First-principles data

We ran r2SCAN meta-GGA on the (0001) face of chromium carbide Cr3C2 (R-3c, No. 167) (4.5 Å thick) (remark: doubtful) and found that its net magnetization is 0.6 μB/atom.

We ran LDA+U on a (111)-oriented film of cesium manganese bromide Cs2MnBr6 (ca. 12 Å thick, in the ordered crystal's own setting, outermost Cs sites occupied by Tl) and found that its net magnetization is 0.3 μB/atom.

We ran r2SCAN meta-GGA on Mn2VCr3W2O16 (Imm2, No. 44) (remark: not the ground state) and found that its net magnetization is 0.7 μB/atom.

When the (110) surface of TiVO4 (I41md) (11.4 Å film) is calculated with HISS, the net magnetization is 0.2 μB/atom.

We ran r2SCAN meta-GGA on the manganese iron nickel germanide Mn2FeNiGe2 (Amm2, No. 38) and found that its net magnetization is 1.5 μB/atom.

We ran HSE06 hybrid DFT on the (10-10) face of Zr-Co-Ga compound Zr2CoGa3 (P63/mmc, No. 194) (4.5 Å thick) and found that its net magnetization is 0.5 μB/atom.

When the lithium holmium selenide LiHoSe2 (R-3m, No. 166) is calculated with optPBE-vdW, the net magnetization is 1.0 μB/atom.

We ran r2SCAN meta-GGA on the (11-20) surface of CoAg2Al2 (R3m) (4.2 Å film) and found that its net magnetization is 0.4 μB/atom.

When the (100) face of Sc2Mn2CSi2 (I4/mmm, No. 139) (3.8 Å thick) is calculated with HSE06 hybrid DFT, the net magnetization is 1.1 μB/atom.

When the (10-10) face of Rh-Ni compound Rh2Ni (P-3m1, No. 164) (9.1 Å thick) is calculated with HSE06 hybrid DFT (remark: doubtful: the run may have ended in a false, metastable or unconverged electronic or spin state), the net magnetization is 0.7 μB/atom.

We ran MS-PBEl on the manganese chromium cobalt germanide Mn5Cr3Co4Ge4 (P-43m, No. 215) (remark: doubtful) and found that its net magnetization is 0.6 μB/atom.

When the Mo-Fe-Pt-Ni compound MoFePtNi (I-4m2, No. 119) is calculated with DFT (PBEsol), the net magnetization is 0.5 μB/atom.

We ran r²SCAN+rVV10 on the (111) face of Rh-Ni compound RhNi3 (Pm-3m, No. 221) (4.1 Å thick) and found that its net magnetization is 0.9 μB/atom.

We ran HSE06 hybrid DFT on the Fe-Co-Pt compound FeCoPt (I4mm, No. 107) and found that its net magnetization is 1.9 μB/atom.

We ran DFT (PBEsol) on hexagonal CsVCl3 (P63/mmc) (remark: not the ground state) and found that its net magnetization is 0.5 μB/atom.

When the (010) face of Co-Pt-Cu compound CoPt2Cu4 (Immm, No. 71) (7.2 Å thick) is calculated with r2SCAN meta-GGA, the net magnetization is 0.3 μB/atom.

We ran BEEF-vdW on IrRh3Co4Al8 (P4/mmm) and found that its net magnetization is 0.1 μB/atom.

When the (101) face of Mn-Au-Ag compound MnAu4Ag (P4/mmm, No. 123) (9.4 Å thick) is calculated with SCAN+rVV10 (remark: not the ground state), the net magnetization is 0.8 μB/atom.

When DyVO4 (I41/amd) is calculated with DFT (PBEsol), the net magnetization is 0.8 μB/atom.

When the strontium iron oxide SrFe2O6 (P-31m, No. 162) is calculated with PBEsol+U+SOC, the net magnetization is 0.7 μB/atom.

When the (001) face of orthorhombic YFeO3 (Pnma, No. 62) (5.1 Å thick) is calculated with DFT (PBEsol), the net magnetization is 0.7 μB/atom.

When elpasolite Rb2NaCrF6 is calculated with HSE06 hybrid DFT, the net magnetization is 0.3 μB/atom.

When the Fe-Co-Ni-Pt compound FeCoNi3Pt3 (C2/m, No. 12) is calculated with HISS, the net magnetization is 1.2 μB/atom.

We ran DFT (PBEsol) on the (010) face of barium silver vanadium sulfide BaAg2VS4 (I222, No. 23) (7.0 Å thick) and found that its net magnetization is 0.1 μB/atom.